{"formula": "amorphous In-Ga oxide (In:Ga = 3:1)", "case": "O atom (bonded to 3 Ga at 1.89 to 2.04 Å), defect-free, quenched sample 1", "xc": "HSE06 on r2SCAN geometries", "remark": "such values missed their lab check; a learned potential made the glass", "¹⁷O quadrupole coupling C_Q (eQV_zz/h) [MHz]": 3.41}
{"formula": "an O vacancy with added 2 H near the interface of amorphous Al2O3 on amorphous InGaZn4O7", "case": "1.0 Å into the amorphous InGaZn4O7 from interface 1", "xc": "hybrid DFT (HSE06)", "remark": "one site in one model; a lower structure may be missing; the passivant doesn't stay bonded at the defect; not checked against measurements", "energy gained by binding 2 separate interstitial H atoms from 6.9 Å into a-InGaZn₄O₇ (positive if bound), E_F at the top of the a-InGaZn₄O₇ valence band [eV]": -0.95, "binding energy of 2 H atoms relative to separate interstitials 6.9 Å into amorphous InGaZn₄O₇ (positive if bound), Fermi level in the middle of the amorphous InGaZn₄O₇ band gap [eV]": -0.95}
{"formula": "silicon (100)-(2×1) with a single fluorine on each dimer atom", "case": "etch step (*Si)SiF3 + F(g) → *Si• + SiF4(g) (F• breaking the last Si-Si back bond; once the site has reacted with 2 F2; Ge in place of one of the site's Si neighbours), 1.18 nm² slab cell", "xc": "r2SCAN+rVV10", "remark": "this method missed its lab check on barriers; its electronic state is in doubt; no saddle was found; semilocal DFT tends to lower or remove radicals' barriers", "overall activation barrier including product desorption (maximum energy increase from any state to a subsequent one) [eV]": 0.53}
{"formula": "CH₂OH* fragmentation step giving CH₂* + OH* on a TiN(100) slab with an N/Ti mixed termination", "xc": "harmonic transition-state theory on RPBE//rev-vdW-DF2", "decadic logarithm of the forward rate coefficient in s⁻¹ at 200 °C": 6.5, "decadic logarithm of the forward rate coefficient in s⁻¹ at 300 °C": 7.7, "decadic logarithm of the forward rate coefficient in s⁻¹ at 400 °C": 8.6, "log10 of the site-normalized backward rate constant in s⁻¹ at unit coverages, 300 °C": 4.7}
{"formula": "3C-SiC", "case": "C-site Y (Y(C)), defect charge +3, Y relaxes away from the ideal site", "xc": "r2SCAN + T-matrix", "remark": "not checked against measurements; the defect's scattering is probably a little low; a weak resonance can come from the cell's size", "ν_res for phonon scattering [THz]": 2.8}
{"formula": "MoO₂Cl₂ + SiH(CH₃)₃ → MoH(O)₂Cl + SiCl(CH₃)₃ (gas-phase ligand exchange)", "xc": "transition-state theory with Eckart tunneling on PBE0-D3(BJ)//ωB97X-D3(BJ)", "remark": "not checked against measurements", "log10 k_HPL at 100 °C (k in cm³/molecule/s)": -24.9, "log10 k_HPL at 200 °C (k in cm³/molecule/s)": -22.8, "log10 k_HPL at 300 °C (k in cm³/molecule/s)": -21.4, "log10 k_HPL at 400 °C (k in cm³/molecule/s)": -20.4}
{"formula": "the aqueous cleavage of the Ga-O bond of GaF2(H2O)-OGa(OH)2(H2O) (a cluster model of Ga2O3) by HF2⁻", "case": "3 further explicit waters, etchant at 1 mol/L, a path on which the metal first binds the new group", "xc": "LC-ωPBE-D3(BJ)/SMD//B3LYP-D4", "remark": "this method missed its lab check; includes the metal's uptake of water; the metal may hold too few waters; forms with a further bridge, which can be much lower, were left out", "ΔG_RC relative to isolated reactants (T = 25 °C) [kJ/mol]": -1.0, "ΔG‡(TS1) vs. separated reactants (Ga–F formation + H transfer, 25 °C) [kJ/mol]": 7.8, "relative Gibbs energy of intermediate 1 (bond intact, new group other than H2O on the metal center, 25 °C, separated reactants = 0) [kJ/mol]": -20.3, "Gibbs free energy change ΔG on going from the separated reactants to the second TS (Ga–F bond formation) at 25 °C [kJ/mol]": -3.7, "Gibbs free energy change at 25 °C from the separated reactants to the second intermediate, with the bond intact and a new non-water ligand on the metal center [kJ/mol]": -37.4, "Gibbs free energy of TS3 (Ga-O bond cleavage) relative to the separated reactants at 25 °C [kJ/mol]": -9.5}
{"formula": "H-free a-SiO_xC_y with 9 at.% C (cell composition Si₄₂C₁₀O₆₄)", "case": "one Ne atom, TS geometry, bottleneck site of one supercell, within a ring formed by 14 Si, 1 C and 13 O atoms, centred 2.97 Å from the closest atom of the undistorted network, shortest contact Ne···O = 2.97 Å", "xc": "r2SCAN+rVV10", "remark": "the glass is a bond-switching model; the top is approximate, as no saddle converged", "rigid-host harmonic ω_max of the guest [cm^-1]": 60, "2nd highest harmonic normal-mode frequency of the gas species with the glass network fixed [cm^-1]": 30}
{"formula": "hydrolytic cleavage of the silicon–oxygen bond of the SiO₂ model compound Si(OSiH₃)F₂-OSiH₃ by H2O in an aqueous medium", "case": "3 additional explicit water molecules, pure water, associative mechanism", "xc": "ωB97M-V/SMD//B3LYP-D4", "remark": "this method missed its lab check", "gas-phase electronic contribution to the activation free energy at 25 °C [kJ/mol]": 2.9, "contribution of implicit solvation to the free energy of activation at 25 °C [kJ/mol]": -15.3, "vibrational zero-point term in the activation Gibbs energy at T = 25 °C [kJ/mol]": 6.4, "thermal enthalpy part of the Gibbs energy barrier at 25 °C [kJ/mol]": -1.7, "ΔG‡ − ΔH‡ at 25 °C (entropic term, −TΔS‡) [kJ/mol]": 50.9}
{"formula": "(101)-oriented α-cristobalite SiO₂ with a single-silanol surface concentration of 4.9 × 10¹⁴ cm⁻²", "case": "C atom (in a molecule with no bond to the surface; bonded to H and 2 C; one of 3 alike) of intact adsorbed pyridine, surface coverage 0.61 nm⁻²", "xc": "HSE06 ΔSCF on r2SCAN+rVV10 geometries", "remark": "not checked against measurements", "core-level C 1s binding-energy shift (relative to C bonded to H and 2 C in gaseous pyridine, 1.39 and 1.39 Å from its heavy neighbours) [eV]": 0.08}
{"formula": "amorphous HfO2 with 6.7 OH per nm²", "case": "C atom (bonded to 3 H and Si; one of 3 alike) of intact adsorbed SiMe3(NMe2), coverage 0.84 per nm²", "xc": "PBEsol ΔSCF on r2SCAN+rVV10 geometries", "remark": "not checked against measurements; one small patch, and a learned potential made the glass", "C 1s BE shift referenced to C attached to 3 H and one Si in TMSDMA vapor [eV]": -0.71}
{"formula": "gaseous AlHF2", "case": "name: difluorohydridoaluminium", "xc": "r2SCAN-D4//ωB97X-D3(BJ)", "IE_ad [eV]": 11.73}